rhombohedral Ta₇Cr₆ (R3̄m, no. 166) by r²SCAN+rVV10 → mean density of states in a window of roughly ±0.4 eV centred on EF 0.753 states/eV per atom
monoclinic Ba₂CaMgN₈ (C2, no. 5) by DFT (r2SCAN) → density 3.932 g/cm^3, nearest-neighbor distance averaged over all atoms 1.628 Å, unit-cell edge length a 13.73 Å, unit-cell edge length b 4.428 Å, cell length c 6.579 Å, β (conventional cell) 107.7 degrees